First-principles data

We ran HSE06 on r²SCAN geometries on a Ga atom (bonded to 4 O; 2.51 Å from the defect) at interstitial H (charge +1; as a hydroxyl; nearest metals Zn at 2.4 Å, Ga at 2.5 Å, Ga at 2.5 Å, In at 2.6 Å and In at 3.0 Å) in a-InGaZnO4 at a low density of 5.53 g/cm³ (remark: such values missed their lab check; a learned potential made the glass) and found that its C_Q(⁷¹Ga) is -28.3 MHz. We ran HSE06 on r²SCAN geometries on a Ga atom (bonded to 4 O; 3.34 Å from the defect) at interstitial H (charge -1; as H on metal; nearest metals Ga at 1.5 Å, Ga at 2.9 Å, Ga at 2.9 Å, Ga at 3.0 Å and Ga at 3.3 Å) in a-Ga2O3 (remark: such values missed their lab check; a learned potential made the glass; usually not the lowest form at this charge) and found that its C_Q(⁷¹Ga) is 25.5 MHz.